Simulation summary

GGA-PBEsol gives AlTi2C MAX phase an electronic density of states near the Fermi level (within about 0.4 eV) of 0.388 states/eV per atom.
GGA-PBEsol gives IrNi3Si2 [Pmc21] an electronic density of states near the Fermi level (within about 0.4 eV) of 0.324 states/eV per atom.